r²SCAN predicts that NiRh3B2 (space group Ibam) has a states at the Fermi level per eV per atom of its element (Ni 3d) of 0.99, a states at the Fermi level per eV per atom of its element (Rh 4d) of 0.66 and a states at the Fermi level per eV per atom of its element (B 2p) of 0.10.

r2SCAN+U predicts that Ba2MgFeO6 (space group Fm-3m, #225) has a states at the Fermi level per eV per atom of its element (Ba 5d) of 0.038, a states at the Fermi level per eV per atom of its element (Fe 3d) of 0.035 and a states at the Fermi level per eV per atom of its element (O 2p) of 0.71.

r²SCAN gives SrAg6Ga4 (space group P-6m2, #187) a states at the Fermi level per eV per atom of its element (Sr 4d) of 0.64, a states at the Fermi level per eV per atom of its element (Ag 4d) of 0.071, a states at the Fermi level per eV per atom of its element (Ga 4s) of 0.061 and a states at the Fermi level per eV per atom of its element (Ga 4p) of 0.51.

r²SCAN gives τ-boride Ti3Ni20B6 a states at the Fermi level per eV per atom of its element (Ti 3d) of 1.02, a states at the Fermi level per eV per atom of its element (Ni 3d) of 0.68 and a states at the Fermi level per eV per atom of its element (B 2p) of 0.31.

r2SCAN+rVV10 gives AgBi2SnSe5 (space group Cmc2_1, #36) a states at the Fermi level per eV per atom of its element (Ag 4d) of 0.065, a states at the Fermi level per eV per atom of its element (Bi 6s) of 0.005, a states at the Fermi level per eV per atom of its element (Bi 6p) of 0.16, a states at the Fermi level per eV per atom of its element (Sn 5s) of 0.41, a states at the Fermi level per eV per atom of its element (Sn 5p) of 0.17 and a states at the Fermi level per eV per atom of its element (Se 4p) of 0.23.

r²SCAN gives Nd2Ni12As7 (space group P-6, #174) a states at the Fermi level per eV per atom of its element (Nd 5d) of 0.46, a states at the Fermi level per eV per atom of its element (Ni 3d) of 0.55, a states at the Fermi level per eV per atom of its element (As 4s) of 0.022 and a states at the Fermi level per eV per atom of its element (As 4p) of 0.26.

r²SCAN gives Zr3Cu5Al6 (space group Pmmn, #59) a states at the Fermi level per eV per atom of its element (Zr 4d) of 1.45, a states at the Fermi level per eV per atom of its element (Cu 3d) of 0.16 and a states at the Fermi level per eV per atom of its element (Al 3p) of 0.26.

r²SCAN gives RbCd(SO4)2 (space group P-3, #147) a states at the Fermi level per eV per atom of its element (Cd 4d) of 0.22, a states at the Fermi level per eV per atom of its element (S 3p) of 0.002 and a states at the Fermi level per eV per atom of its element (O 2p) of 0.99.

r²SCAN gives Sc4Pd3Ge (space group R-3m) a states at the Fermi level per eV per atom of its element (Sc 3d) of 0.78, a states at the Fermi level per eV per atom of its element (Pd 4d) of 0.19, a states at the Fermi level per eV per atom of its element (Ge 4s) of 0.016 and a states at the Fermi level per eV per atom of its element (Ge 4p) of 0.26.

r²SCAN predicts that YNi2Rh3 (space group P6/mmm, #191) has a states at the Fermi level per eV per atom of its element (Y 4d) of 0.23, a states at the Fermi level per eV per atom of its element (Ni 3d) of 0.88 and a states at the Fermi level per eV per atom of its element (Rh 4d) of 1.00.

r²SCAN predicts that BaLa2NbN4 (space group Cmcm) has a states at the Fermi level per eV per atom of its element (Ba 5d) of 0.68, a states at the Fermi level per eV per atom of its element (La 5d) of 0.63, a states at the Fermi level per eV per atom of its element (La 4f) of 0.069, a states at the Fermi level per eV per atom of its element (Nb 4d) of 0.51 and a states at the Fermi level per eV per atom of its element (N 2p) of 0.063.

r²SCAN predicts that YPdSn2 (space group P4/nmm, #129) has a states at the Fermi level per eV per atom of its element (Y 4d) of 0.42, a states at the Fermi level per eV per atom of its element (Pd 4d) of 0.15, a states at the Fermi level per eV per atom of its element (Sn 5s) of 0.050 and a states at the Fermi level per eV per atom of its element (Sn 5p) of 0.22.

r²SCAN gives Sc4PdGa (space group Cm, #8) a states at the Fermi level per eV per atom of its element (Sc 3d) of 0.76, a states at the Fermi level per eV per atom of its element (Pd 4d) of 0.11, a states at the Fermi level per eV per atom of its element (Ga 4s) of 0.016 and a states at the Fermi level per eV per atom of its element (Ga 4p) of 0.40.

r²SCAN gives IrPtGe2 (space group P2_1/m, #11) a states at the Fermi level per eV per atom of its element (Ir 5d) of 0.16, a states at the Fermi level per eV per atom of its element (Pt 5d) of 0.094, a states at the Fermi level per eV per atom of its element (Ge 4s) of 0.023 and a states at the Fermi level per eV per atom of its element (Ge 4p) of 0.11.

r2SCAN+rVV10 gives ZrBi2 (space group I4/mcm, #140) a states at the Fermi level per eV per atom of its element (Zr 4d) of 0.28, a states at the Fermi level per eV per atom of its element (Bi 6s) of 0.015 and a states at the Fermi level per eV per atom of its element (Bi 6p) of 0.14.

r²SCAN predicts that Hf3As (space group C2/c, #15) has a states at the Fermi level per eV per atom of its element (Hf 5d) of 0.59, a states at the Fermi level per eV per atom of its element (As 4s) of 0.009 and a states at the Fermi level per eV per atom of its element (As 4p) of 0.051.

r²SCAN predicts that Y3Cu2Al9 (space group Immm, #71) has a states at the Fermi level per eV per atom of its element (Y 4d) of 0.56, a states at the Fermi level per eV per atom of its element (Cu 3d) of 0.077 and a states at the Fermi level per eV per atom of its element (Al 3p) of 0.14.

r²SCAN predicts that SrRhPtGa2 (space group P4/nmm) has a states at the Fermi level per eV per atom of its element (Sr 4d) of 0.30, a states at the Fermi level per eV per atom of its element (Rh 4d) of 0.30, a states at the Fermi level per eV per atom of its element (Pt 5d) of 0.25, a states at the Fermi level per eV per atom of its element (Ga 4s) of 0.064 and a states at the Fermi level per eV per atom of its element (Ga 4p) of 0.41.

r²SCAN predicts that SrCo2Si (space group P6_3/mmc, #194) has a states at the Fermi level per eV per atom of its element (Sr 4d) of 0.074, a states at the Fermi level per eV per atom of its element (Co 3d) of 0.28 and a states at the Fermi level per eV per atom of its element (Si 3p) of 0.18.

r²SCAN predicts that ZrTa4Mn5 (space group P4/mmm, #123) has a states at the Fermi level per eV per atom of its element (Zr 4d) of 0.18, a states at the Fermi level per eV per atom of its element (Ta 5d) of 0.11 and a states at the Fermi level per eV per atom of its element (Mn 3d) of 0.44.

r²SCAN predicts that Mn2FeZn (space group P4mm, #99) has a states at the Fermi level per eV per atom of its element (Mn 3d) of 0.49, a states at the Fermi level per eV per atom of its element (Fe 3d) of 0.49 and a states at the Fermi level per eV per atom of its element (Zn 3d) of 0.010.

r²SCAN gives Lu6Co2Ga (space group Immm, #71) a states at the Fermi level per eV per atom of its element (Lu 5d) of 0.70, a states at the Fermi level per eV per atom of its element (Lu 4f) of 0.003, a states at the Fermi level per eV per atom of its element (Co 3d) of 0.63, a states at the Fermi level per eV per atom of its element (Ga 4s) of 0.023 and a states at the Fermi level per eV per atom of its element (Ga 4p) of 0.25.

r2SCAN+rVV10 predicts that Ni3Te2 (space group C2/m) has a states at the Fermi level per eV per atom of its element (Ni 3d) of 0.81, a states at the Fermi level per eV per atom of its element (Te 5s) of 0.024 and a states at the Fermi level per eV per atom of its element (Te 5p) of 0.51.

r²SCAN predicts that TiAuZn6 (space group P4/mmm, #123) has a states at the Fermi level per eV per atom of its element (Ti 3d) of 1.43, a states at the Fermi level per eV per atom of its element (Au 5d) of 0.061 and a states at the Fermi level per eV per atom of its element (Zn 3d) of 0.009.